Simulation summary

Crystal	Space group	Case	Functional	Surface energy [J/m²]
gallium aluminum nitride (GaAl2N3)	Cmc2_1, #36	(110) surface plane	r2SCAN	2.2
thulium rhodium oxide (TmRhO3)	Pnma, #62	(100) surface plane	r²SCAN+rVV10	2.2